Simulation summary

With r²SCAN, we obtain for Li$_{2}$Ti$_{5}$N$_{7}$ in C2/m, #12 a modulus of rigidity (G) of 175 GPa and a Young's modulus E of 420 GPa.

Calculations on CrVO2(OH)2 in Pmn21 with r2SCAN+rVV10 (remark: without scattering by spins) yield a phononic thermal conductivity κ$_{ph}$ parallel to the crystallographic a axis at 300 K from the BTE at the r2SCAN level of 20.14 W/m-K, a κ$_{lat}$,b (300 K, BTE, r2SCAN) of 14.12 W/m-K, a lattice thermal conductivity along [001] at 300 K obtained by solving the BTE with r2SCAN force constants of 11.64 W/m-K, an isotropic average of the lattice thermal conductivity tensor at 300 K without isotopic disorder (phonon Boltzmann equation, r2SCAN meta-GGA) of 15.37 W/m-K and a r2SCAN Boltzmann-transport lattice thermal conductivity κ$_{l}$ along the best-conducting direction at 300 K of 20.14 W/m-K.

With r²SCAN, we obtain for the BT2 (010) surface in Cmcm, #63 an IP of 5.90 eV.

With r²SCAN, we obtain for Ga$_{3}$B$_{17}$N$_{18}$ in Amm2, #38 a computed Kane energy E$_{P}$ of the lowest direct interband transition of 0.23 eV.